Calculated properties

The (100) surface of tetragonal TiPd2Sn in I4/mmm, no. 139 (d_slab = 4.3 Å) was studied in PBEsol+DMFT, where its calculated electronic band gap equals 0.00 eV.
The (100) surface of tetragonal RuAl3 in P4_2/mnm, no. 136 (d_slab = 9.7 Å) was studied in HSEsol, where its calculated electronic band gap equals 0.00 eV.